* Y2AsS (space group R-3m): r2SCAN meta-GGA density 5.16 g/cm³, energy above competing phases 2 meV/atom, cohesive energy 5.59 eV/atom, states at Fermi level 0.30 per eV per atom
* MgAl10O16 (space group R3m): r²SCAN+rVV10 shear modulus 113 GPa, Young's modulus 288 GPa